r²SCAN predicts that SnZr2 in No. 140 (remark: without LO-TO splitting) has a top optical phonon of 253 cm-1.
r²SCAN gives Pb7Sn3 in C2/m (-2% biaxial strain in the (001) plane) (remark: without LO-TO splitting) a top optical phonon of 77 cm-1.
vdW-DF-cx predicts that ordered Hf0.25Ti0.75Zn in No. 139 (remark: without LO-TO splitting) has a top optical phonon of 291 cm-1.
r²SCAN gives AlVO4 in F-43m (+2% biaxial strain in the (001) plane) (remark: without LO-TO splitting) a top optical phonon of 1040 cm-1.
PET-OMat-S (machine-learned potential) predicts that B3PAsSb in No. 44 (remark: without LO-TO splitting) has a top optical phonon of 703 cm-1.
GGA-PBEsol gives In2CdSiN4 in No. 121 (under 15 GPa pressure) (remark: without LO-TO splitting) a top optical phonon of 856 cm-1.
GGA-PBEsol gives Al3Ga2P2Sb3 in No. 160 (under 3 GPa pressure) (remark: without LO-TO splitting) a top optical phonon of 388 cm-1.
GGA-PBEsol gives Cu3ZnLa2 in No. 25 (remark: without LO-TO splitting) a top optical phonon of 193 cm-1.
PET-OMat-S (machine-learned potential) gives AlGa2Mn3 in No. 65 ([010], [001] shear strain component = +4.5%) (remark: without LO-TO splitting) a top optical phonon of 329 cm-1.
PET-OMAD-S (machine-learned potential) gives In2Hg2Cu2TeS5 in No. 1 (remark: without LO-TO splitting) a top optical phonon of 312 cm-1.
GGA-PBEsol gives Cu2PtNiSr4P4 in No. 44 ((001) in-plane biaxial strain of +1%) (remark: without LO-TO splitting) a top optical phonon of 332 cm-1.
HSE gives Mo5W in No. 12 (remark: without LO-TO splitting) a top optical phonon of 273 cm-1.
r²SCAN gives Au3AsSe4 in No. 215 (remark: without LO-TO splitting) a top optical phonon of 146 cm-1.
DFT-LDA gives FeCoAl2 in Fm-3m (remark: without LO-TO splitting) a top optical phonon of 378 cm-1.
GAM predicts that MgSe in No. 136 (remark: without LO-TO splitting) has a top optical phonon of 320 cm-1.
HISS gives B11 AuTi (under uniaxial strain of +2.4% in the [001] direction) (remark: without LO-TO splitting) a top optical phonon of 327 cm-1.
HSE gives Hg2LiBSe4 in No. 82 ((001) in-plane biaxial strain of +3%) (remark: without LO-TO splitting) a top optical phonon of 562 cm-1.
r²SCAN predicts that Zn5CdS4Se2 in No. 156 (under 0.5 GPa pressure) (remark: without LO-TO splitting) has a top optical phonon of 344 cm-1.
r²SCAN predicts that Bi2EuLi3S6 in No. 12 (remark: without LO-TO splitting) has a top optical phonon of 273 cm-1.
r²SCAN gives Zn2AgCuRb2Se4 in No. 12 (-2.4% strain along the [100] axis, no transverse cell relaxation) (remark: without LO-TO splitting) a top optical phonon of 315 cm-1.
rVV10 gives Ga2Se2Te in No. 166 ((0001) in-plane biaxial strain of -0.5%) (remark: without LO-TO splitting) a top optical phonon of 216 cm-1.
GGA-PBEsol predicts that Al2Sr3As4 in No. 15 ((100) in-plane biaxial strain of +1.5%) (remark: without LO-TO splitting) has a top optical phonon of 337 cm-1.
optB86b-vdW+U gives Mn2CaO8 in No. 164 (remark: without LO-TO splitting) a top optical phonon of 987 cm-1.
GGA-PBEsol predicts that AlCsSe2 in No. 15 (remark: without LO-TO splitting) has a top optical phonon of 434 cm-1.